substrate-free Hf0.5Zr0.5O2 film 6 cation layers thick, cut parallel to the (110) plane of the tetragonal P42/nmc crystal, indexed using lattice parameters 3.6, 3.6 and 5.2 Å, alternating planes of hafnium and zirconium, uptake of 2 HF per 26 Å² cell on each face
functional: r2SCAN+rVV10
remark: not checked against measurements; it may have no barrier to the lower form; sensitive to the arrangement of H; only metastable
absolute vacuum-level difference between the two surfaces: 0.00 eV
shift in bulk-based ionization potential from the bare-slab value (averaged over both surfaces): -0.62 eV